Simulation summary

hybrid DFT (HSE06) predicts that tetragonal CaCuTeF (P4/nmm, No. 129) has a calculated VBM–CBM gap of 2.74 eV. DFT (r2SCAN) predicts that rhombohedral Li4ZnGa2 (R-3m, No. 166) has an average volume per atom of 14.7 Å3/atom. Boltzmann equation in the hybrid HSE06, with Ba's mass set to 87.6 gives cubic barium aluminum tantalate (Fm-3m, No. 225) (temperature: 300, mass of: Ba, mass: 87.6) a direction-averaged lattice thermal conductivity κ_lat at 300 K from the HSE06 phonon BTE with one element's atomic mass altered of 7.47 W/m-K, a phonon thermal conductivity κph in the best heat-conducting direction at 300 K from HSE06 Boltzmann transport, with the mass of one atomic species altered of 7.47 W/m-K, a lattice thermal conductivity along the least conductive direction at 300 K (BTE, HSE06, atomic mass of one element changed) of 7.47 W/m-K, a lattice thermal conductivity anisotropy ratio κ_max/κ_min at 300 K (BTE, HSE06, one element's mass changed) of 1.00, a directionally averaged lattice thermal conductivity of the isotopically pure crystal at 300 K from the Boltzmann transport equation using HSE06, with an altered atomic mass for one element of 7.49 W/m-K and an average phonon linewidth-to-frequency ratio at 300 K from the HSE06 Boltzmann transport equation with the mass of one element altered of 1.94 %. DFT (r2SCAN) predicts that trigonal dihafnium nitride (P-3m1, No. 164) has a formation energy per atom of -1.36 eV per atom. r2SCAN+D4 gives monoclinic TiSe7 (P21/m, No. 11) a visible light transmittance of a film 10 nm thick of 23 %, a width of the photon-energy interval showing hyperbolic behaviour of 0.00 eV, a CIELAB chroma of 2, a lightness L* of 75, a CIELAB red–green component of -2 and a color coordinate b* of 0.0. DFT (r2SCAN) predicts that monoclinic aluminum oxide (C2/m, No. 12) has a formation energy per atom of -3.27 eV per atom. Experiment gives Al2O3 (rhombohedral, R-3c) a formation enthalpy of -1675.7 kJ/mol (298 K). a model fitted to full electron-phonon transport (PBEsol, on bands fitted to HSE06's, with spin-orbit coupling) gives 2H-tungsten diselenide an optimized power factor S²σ for electron doping (directional mean, model calibrated on full matrix elements) of 35 μW/(cm K²). DFT (r2SCAN) gives rhombohedral CaZnGaAs2 (R-3m, No. 166) a K0 of 63 GPa. r2SCAN+U predicts that LiYVWO6 (R3) has a net magnetic moment μ of 0.00 μB per atom. strained cells' levels (r2SCAN, without spin-orbit coupling) predicts that tetragonal Ag2ZnGeTe4 (I-4, No. 82) (temperature: 300, bands: hse06, carriers: electrons, doping: 19) has an electron deformation potential of 4.4 eV. r2SCAN+rVV10 gives tetragonal CdGa2GeAs4 (I-42m, No. 121) a ρ_calc of 5.47 g cm⁻³, a formation energy with respect to competing phases of 12 meV/atom and a crystal binding energy relative to isolated atoms of 3.24 eV per atom. DFT (r2SCAN) gives hexagonal SrMg3Hg2 (P6/mmm, No. 191) a ρ_calc of 6.09 g cm⁻³, a formation energy with respect to competing phases of 32 meV/atom, a crystal binding energy relative to isolated atoms of 1.63 eV per atom and a total density of states (TDOS) at EF of 0.59 per eV per atom. DFT (r2SCAN) predicts that tetragonal Na3Au2 (P42/mnm, No. 136) has an average volume per atom of 23.2 Å3/atom. DFT (r2SCAN) predicts that tetragonal Ru2VSi (P4/mmm, No. 123) has a maximum local magnetic moment of 1.07 Bohr magnetons, a saturation magnetic polarisation Js of 0.00 T, an abs((N_↑ − N_↓)/(N_↑ + N_↓)) at EF of 0.00 % and a min(E_non-FM) − EFM of -5 meV per magnetic atom. DFT (r2SCAN) gives cubic LiTi6N8 (Fm-3m, No. 225) a lowest principal plasma energy of 4.76 eV, a principal plasma energy ratio ħω_p,mid/ħω_p,max of 1, a solar absorptivity of a planar surface of 54 %, a visible light transmittance of a film 10 nm thick of 26 %, a −Re(ε)/Im(ε) at a wavelength of 633 nm of 0.00 and a 633 nm reflectivity of 37 %. DFT (r2SCAN) predicts that tetragonal MgMnSe2 (P-4m2, No. 115) has a ρ_calc of 3.84 g cm⁻³, a formation energy with respect to competing phases of 7 meV/atom and a crystal binding energy relative to isolated atoms of 3.70 eV per atom. derived from AMSET without the carriers' screening of phonons (r2SCAN's bands fitted to HSE06's, with spin-orbit coupling), and from the phonons' Boltzmann equation (r2SCAN+rVV10) predicts that rhombohedral CdAlSbTe (R3m, No. 160) has a ZT_max (p-type, T = 600 K, κph scaled from 300 K) of 0.22. r2SCAN+U gives rhombohedral molybdenum(III) oxide (R-3c, No. 167) (temperature: 300) a four-phonon contribution to the total scattering rate of heat-carrying phonons at 300 K (BTE, r2SCAN+U) of 2.1 % and a thermal-conductivity-weighted median phonon mean free path Λ50 at 300 K (Boltzmann transport, r2SCAN with Hubbard U) of 103.9 nm. hybrid DFT (HSE06) predicts that triclinic Rb16Th8Se25 (P1, No. 1) has a calculated VBM–CBM gap of 3.27 eV. DFT (r2SCAN) predicts that hexagonal In4Ga3Al3O12N2 (P-6m2, No. 187) has a K0 of 201 GPa. Boltzmann equation in r2SCAN gives hexagonal Ba3GaN3 (P63/m, No. 176) (temperature: 300) a mean κ_lat at T = 300 K obtained by solving the phonon Boltzmann equation with r2SCAN force constants of 2.30 W/m-K, a r2SCAN BTE phonon thermal conductivity κph in the direction of poorest heat conduction at 300 K of 1.82 W/m-K, a ratio of maximum to minimum directional lattice thermal conductivity at 300 K from the Boltzmann transport equation with the r2SCAN functional of 1.79, an average phonon linewidth-to-frequency ratio at 300 K from the Boltzmann transport equation with r2SCAN of 3.22 % and a proportion of κL due to wave-like phonon tunnelling at 300 K (Boltzmann equation, r2SCAN) of 9.84 %. hybrid DFT (HSE06) predicts that orthorhombic tellurium dioxide (Ima2, No. 46) has a formation energy per atom of -0.91 eV per atom. When TeO2 (P41212) is measured, the formation enthalpy is -77.3 kcal/mol (298 K). DFT (r2SCAN) predicts that tetragonal CoNi4Zn2Si8 (I4/m, No. 87) has a calculated VBM–CBM gap of 0.00 eV. r2SCAN, for the best-conducting or the mean polarisation gives rhombohedral HoAl3 (R-3m, No. 166) (remark: above a zero of ε1 at 1.20 eV that is too damped to count) a lowest plasmon resonance energy (max-conductivity or avg. polarization) of 15.22 eV.